Simulation summary

| crystal | system | theory | remark | lower bound on the orders of magnitude by which uptake is faster on Ru(0001) than on Ta₂O₅ at 150 °C | lower bound on the orders of magnitude by which uptake is faster on Ru(0001) than on Ta₂O₅ at 250 °C | lower bound on the orders of magnitude by which uptake is faster on Ru(0001) than on Ta₂O₅ at 350 °C | log10(uptake rate on Ru(0001) / uptake rate on Ta₂O₅) at 150 °C, upper limit | log10(uptake rate on Ru(0001) / uptake rate on Ta₂O₅) at 250 °C, upper limit | log10(uptake rate on Ru(0001) / uptake rate on Ta₂O₅) at 350 °C, upper limit |
|---|---|---|---|---|---|---|---|---|---|
| bare Ru(0001) versus amorphous Ta2O5 with 4.7 OH per nm² | initial uptake of (1,3-cyclohexadiene)(p-cymene)ruthenium with no inhibitor, precursor at 10 Pa | transition-state theory on rev-vdW-DF2//r2SCAN+rVV10 (no better than guessing on published processes) | this method missed its lab check on sticking probabilities; first steps on ideal surfaces, not a film's selectivity; one patch of a glass that a learned potential made; the limits are for a further step that takes 1 s or no time; the slab has a lower form; this approach missed its lab check on selectivity; uptake on Ru(0001) may be too high; uptake on Ta2O5 may be too low | 3.8 | 4.4 | 4.8 | 12.6 | 14.2 | 15.2 |